DFT results

Crystal  Space group  Functional  Remark  Result
rhombohedral vanadium(IV) sulfide (VS<sub>2</sub>)  R3m  SCAN+rVV10  -  net spin moment 0.33 μB/atom
trigonal ScHf<sub>3</sub>C<sub>2</sub>S<sub>2</sub>  P3m1  optB86b-vdW  -  formation enthalpy -1.51 eV atom⁻¹
HgAl2Se2Te2  C2  DFT-HSE06  without LO-TO splitting  highest phonon wavenumber at q = 0 (without LO–TO splitting) 364 1/cm
In2GaAsSb2  P3m1  rev-vdW-DF2  -  formation enthalpy -0.11 eV atom⁻¹